First-principles data

Compound, Case, Functional, Remark, Result
wurtzite GaN, "Co-for-Ga substitution, total spin moment of 5 μB in the +1 charge state and 4 μB in the 0 charge state", DFT-HSE06, -, ΔQ (+1/0) 0.89 amu^½ Å; largest single-atom relaxation between charge states +1 and 0 0.05 Å
ZrSi₂(021) slab with one Cu atom substituted at the Zr site 1.1 Å below its Si-terminated surface, axes c < a < b, RPBE on rescaled rev-vdW-DF2 geometries, the same calculation in rev-vdW-DF2 missed its lab check on pure metals, "substitution energy E_sub (Cu on the Zr site, elemental solid reference states) 2.95 eV; segregation energy relative to the equivalent site 4.6 Å below the surface (negative if this site is favored) -0.78 eV"
low-density a-InGaZnO₄ (ρ = 5.53 g/cm³), "In atom (with a share of the trapped electrons; neighbours O at 2.14, 2.21, 2.24 and 2.36 Å; nearest metal Ga at 2.80 Å; 1.82 Å from the defect) at an O vacancy (charge 0; the missing O was bonded to 1 In, 1 Ga and 1 Zn; nearest metals Ga at 1.6 Å, In at 1.8 Å, Zn at 1.9 Å, Zn at 3.1 Å and Zn at 3.1 Å)", LAK on r²SCAN geometries, "such values missed their lab check, which had only other elements; a learned potential made the glass; includes a lasting rearrangement of the glass", quadrupole coupling constant C_Q of ¹¹⁵In -205 MHz; electric-field-gradient (EFG) asymmetry η 0.40
α-cristobalite SiO₂(101) surface with a single-silanol density of 4.9 nm⁻², "reaction O-SiH3* + H2O → O-SiH2(OH)* + H2 (co-reactant's ligand exchange; following O-H* + SiH3(NiPr2) → O-SiH3* + HNiPr2; the grafted Si is bonded to one O of the surface), lateral cell area of 1.63 nm²", r²SCAN+rVV10, this method missed its lab check on barriers, forward reaction barrier from the adsorbed state 1.20 eV; saddle-point energy relative to the separated reactants 0.49 eV; ΔE‡_rev (adsorbed products) 1.92 eV